## InGaZnO4 in the amorphous phase, O atom (bonded to 2 Ga and 1 Zn; 2.84 Å from the defect) at an O vacancy holding one H (charge +1; as H on metal; the missing O was bonded to 2 Ga and 1 Zn; nearest metals Ga at 1.9 Å, Zn at 2.4 Å, Ga at 2.9 Å, Ga at 3.0 Å and In at 3.5 Å)
r²SCAN results
remark: such values missed their lab check; a learned potential made the glass
quadrupole coupling C_Q of ¹⁷O: 5.62 MHz
field-gradient asymmetry η: 0.69